Calculated properties

amorphous SiO2 with 4.1 OH per nm², reaction [C6H5O]* + MoCl5 → Cl* + [C6H5O]MoCl4 at a full inhibitor layer of phenol (bound by phenol + OH* → C6H5O* + H2O; 4.1 per nm²), less one molecule per cell,, 1.45 nm² cell, gas at 10 Pa; transition-state theory on optB88-vdW//r²SCAN+rVV10 (remark: not checked against measurements; an unconfirmed saddle; one patch of a glass that a learned potential made; the slab has a lower form; with estimated vibrations); log10 of the net rate per site in s⁻¹, ignoring competing reactions (250 °C) -8.4; log10 of the net rate per site in s⁻¹, ignoring competing reactions (400 °C) -6.8; log10 of the net rate per site in s⁻¹, ignoring competing reactions (550 °C) -5.8
amorphous HfO$_2$ film surface with an areal OH density of 6.7/nm², reaction O-H* + Hf(NMe2)4 → O-Hf(NMe2)3* + HNMe2 (Hf(NMe2)4 = tetrakis(dimethylamido)hafnium) at a full inhibitor layer of butanoic acid (bound by nPrCOOH + OH* → C4H7O2* + H2O; 5.0 per nm²), supercell area 1.19 nm², p$_{gas}$ = 10 Pa; transition-state theory on HSE06-D3(BJ)//r²SCAN+rVV10 (remark: not checked against measurements; from a constrained structure, not a true saddle; one patch of a glass that a learned potential made; the final products' energy is unknown; with estimated vibrations); log10 of the net rate per site in s⁻¹, ignoring competing reactions (150 °C) -71.4; log10 of the net rate per site in s⁻¹, ignoring competing reactions (250 °C) -58.8; log10 of the net rate per site in s⁻¹, ignoring competing reactions (350 °C) -50.2
clean tungsten (110) surface, reaction Hf(MeCp)2Me(OMe) → Hf(MeCp)2(OMe)* + Me* (Hf(MeCp)2Me(OMe) = methoxo(methyl)bis(methylcyclopentadienyl)hafnium) at a full inhibitor layer of aniline (bound by aniline → C6H6N* + ½ H2; 2.7 per nm²), supercell area 1.48 nm², p$_{gas}$ = 10 Pa; transition-state theory on rev-vdW-DF2//r²SCAN+rVV10 (remark: not checked against measurements; a product has no bond to the surface, and might desorb; from a constrained structure, not a true saddle; its electronic state is in doubt; the product can fall back, so it assumes a further step that takes 1 s; with estimated vibrations); log10 of the net rate per site in s⁻¹, ignoring competing reactions (150 °C) -41.8; log10 of the net rate per site in s⁻¹, ignoring competing reactions (250 °C) -37.1; log10 of the net rate per site in s⁻¹, ignoring competing reactions (350 °C) -33.9
bare (100) face of TiN, reaction RuO4 → RuO3* + O* at a full inhibitor layer of 1,2,4-triazole (bound by triazole → C2H2N3* + ½ H2; 5.6 per nm²), supercell area 1.78 nm², p$_{gas}$ = 10 Pa; transition-state theory on r²SCAN+rVV10 (remark: not checked against measurements; from a constrained structure, not a true saddle; the top may be a constrained point on the way into the layer; with estimated vibrations); log10 of the net rate per site in s⁻¹, ignoring competing reactions (250 °C) -5.7; log10 of the net rate per site in s⁻¹, ignoring competing reactions (350 °C) -4.8